First-principles data

[LAK] CoIrPdNi5Si8 (Pm): density of electronic states g(E) within roughly 0.4 eV on either side of the Fermi level = 0.262 states/eV per atom
[PBEsol] Ta2VC3 (I4/mmm), neutral Ta vacancy, 30-atom cell, from the pure elements: energy of formation = 4.97 eV
[PBEsol] orthorhombic TiMo3N2(0 1 0) surface (Imm2, orthorhombic), 4.2 Å thick film: density of electronic states g(E) within roughly 0.2 eV on either side of the Fermi level = 0.736 states/eV per atom
[WC] Ga2CO (R3m), (11-20) surface, 6.6 Å film: electron affinity (EA) = 4.94 eV
[PBE] orthorhombic Ti2IrNiGe2 (Pmn2_1, orthorhombic): formation enthalpy = -0.68 eV/atom
[PBE+D3(BJ)] thortveitite-type Mg2As2O7(1 1 0) surface, 10.2 Å thick film: electron affinity (EA) = 4.47 eV
[PBEsol] hexagonal Ti4GaAlC2 (P-6m2, hexagonal): density of electronic states g(E) within roughly 0.4 eV on either side of the Fermi level = 0.390 states/eV per atom
[PBEsol+D3] cubic AlSb(1 1 0) surface, 13.1 Å thick film: computed band-gap energy = 0.52 eV; vs observed: bulk AlSb (zincblende, F-43m): band gap = 1.58 eV (300 K)
[PBE] InTiF4 (P-43m): net magnetic moment μ = 0.17 μB per atom
[LDA] Hf3CN2 (Immm) (remark: doubtful: it includes the strain energy of another functional's geometry): formation enthalpy = -2.01 eV/atom
[LDA] B20 NiSi (P213), (001) surface, 8.9 Å film: work function φ = 4.86 eV; vs observed: NiSi (Pnma): work function = 4.82 eV
[SevenNet-l3i5 (machine-learned potential)] orthorhombic MgScB4 (Pmmm, orthorhombic), neutral B vacancy (site 2 of 2), 24-atom host supercell, chemical potentials taken from the elemental phases: energy of formation = 2.08 eV